1. Zr2TiN (Immm), neutral Ti interstitial, 36-atom cell, from the pure elements: r²SCAN E_form 4.03 eV
2. Zr2Sn3S5Se5 (P3m1, No. 156), neutral Zr vacancy (next to 6 S), 45 atoms per supercell, pure elements as reference: PET-MAD-S 1.6+D3(BJ) (machine-learned potential) E_form 9.36 eV
3. YVN2 (P63/mmc, No. 194), neutral Y antisite on the vanadium site, 32 atoms per supercell, pure elements as reference: LDA (remark: doubtful: it includes the strain energy of another functional's geometry) E_form -0.16 eV
4. Ti5CrC2N4 (P1), neutral H interstitial, 24-atom cell, from the pure elements: HSE (remark: doubtful: it includes the strain energy of another functional's geometry) E_form 1.76 eV
5. ScCu6Si2 (P4/mmm, No. 123), neutral Si antisite on the Cu site (12-fold site), 36 atoms per supercell, pure elements as reference: GGA-PBEsol E_form -0.65 eV
6. La2PtZn3Ga4 (P-4m2, No. 115), neutral Zn vacancy (5-fold site), 40 atoms per supercell, pure elements as reference: GGA-PBEsol E_form 1.21 eV
7. NbMoN (P4/nmm, No. 129), neutral Mo vacancy, 24 atoms per supercell, pure elements as reference: GGA-PBEsol E_form 3.49 eV
8. Pd3Pb2Se2 (R-3m, No. 166), neutral interstitial Pb, 28 atoms per supercell, pure elements as reference: SevenNet-l3i5 (machine-learned potential) E_form 1.54 eV
9. Zr2Ti3N5 (Immm), neutral B interstitial, 50-atom cell, from the pure elements: GGA-PBEsol E_form 3.98 eV
10. Co4B6O13 (I-43m, No. 217), neutral B vacancy, 46 atoms per supercell, pure elements as reference: r²SCAN (remark: not the ground state) E_form 8.54 eV
11. La4Ir3Cu (Pmm2, No. 25), neutral Ir vacancy (site 1 of 3), 32 atoms per supercell, pure elements as reference: optB88-vdW (remark: doubtful: it includes the strain energy of another functional's geometry) E_form 1.04 eV
12. RuIr3O8 (R-3), neutral Ru-on-Ir antisite, 24-atom cell, from the pure elements: r²SCAN (remark: doubtful) E_form -0.83 eV